| Formula | Space group | Case | Functional | Remark | Result |
|---|---|---|---|---|---|
| (001) monoclinic TiW surface | P2_1/m | 20.5 Å thick film | DFT (LDA) | - | density of states within about 0.2 eV of the Fermi level 1.288 states/eV per atom |
| trigonal Mo4S4SeTe3 | P3m1 | neutral interstitial Li atom, pure-element reservoirs, 36-atom supercell | DFT (LDA) | doubtful: it includes the strain energy of another functional's geometry | defect formation energy -1.39 eV |